{"compound": "tetragonal LaOCl", "system": "p-type conduction", "method": "HSE06 with spin–orbit coupling", "thermopower S with 1e+18 carriers/cm³ at 300 K [μV K⁻¹]": 664, "thermopower S with 1e+19 carriers/cm³ at 300 K [μV K⁻¹]": 469, "thermopower S with 1e+20 carriers/cm³ at 300 K [μV K⁻¹]": 291, "thermopower S with 1e+21 carriers/cm³ at 300 K [μV K⁻¹]": 146}
{"compound": "YBiOS₂", "space_group": "P4/nmm", "system": "at 300 K", "method": "r2SCAN+rVV10", "median group speed of heat-carrying modes in the direction of best heat conduction [km/s]": 2.2, "median lifetime of heat-carrying phonons along the direction of highest thermal conductivity [ps]": 3.8}